At the vdW-DF3-opt2 level, Cu substituting for Ni (next to 6 Ir, 2 Ni and 4 Zr) in Zr2Ir3Ni3 (Pmmm) (1 in 12) shows a density of states within about 0.4 eV of the Fermi level of 0.786 states/eV per atom. At the DFT (LDA) level, Mg4As3 (I-43d) shows a density of states within about 0.4 eV of the Fermi level of 0.498 states/eV per atom. At the DFT-HSE06 level, Cr3Si-type Nb3Rh shows a density of states within about 0.4 eV of the Fermi level of 0.495 states/eV per atom. At the DFT (LDA) level, V7Cr (I4/mmm) shows a density of states within about 0.4 eV of the Fermi level of 1.528 states/eV per atom. At the rMS-RPBEl level, a neutral S vacancy in NiPS (Pca21) (24-atom cell) shows a density of states within about 0.4 eV of the Fermi level of 0.532 states/eV per atom. According to DFT-HSE06, MgPt5P (P4/mmm) has a density of states within about 0.4 eV of the Fermi level of 0.292 states/eV per atom. According to DFT-PBEsol, a neutral O-site vacancy (site 2 of 5) in Ca2CrPO7 (Cm) (supercell of 33 atoms) has a density of states within about 0.4 eV of the Fermi level of 0.238 states/eV per atom, a spin polarisation near the Fermi level of 97.97 %, a net spin moment of the cell of 3 μB and a largest spin moment on one atom of 0.817 μB. At the r2SCAN+rVV10 level, substitutional Mg on the In site in Ag5In (R3m) (substituted fraction x = 1/4) (remark: doubtful) shows a density of states within about 0.4 eV of the Fermi level of 0.256 states/eV per atom. At the DFT-PBEsol level, neutral interstitial In in Ag9In2Ga (P4/mmm) (supercell of 24 atoms) (remark: doubtful) shows a density of states within about 0.4 eV of the Fermi level of 0.263 states/eV per atom. According to mBEEF, substitutional Zr on the Hf site in HfIrRhSn (I-4m2) (substituted fraction x = 1/8) (remark: doubtful) has a density of states within about 0.4 eV of the Fermi level of 0.360 states/eV per atom. According to DFT-PBEsol, CaPdAl2Ge (Fmm2) has a density of states within about 0.4 eV of the Fermi level of 0.259 states/eV per atom, a shear modulus (Hill average) of 48.05 GPa, a Young's modulus (Hill average) of 121.7 GPa, a Poisson's ratio (Hill average) of 0.266, a longitudinal speed of sound in a polycrystal of 5.575 km/s and a transverse speed of sound in a polycrystal of 3.147 km/s. At the rev-vdW-DF2 level, Hf2Fe2IrRhAl2 (P-4m2) shows a density of states within about 0.4 eV of the Fermi level of 0.253 states/eV per atom.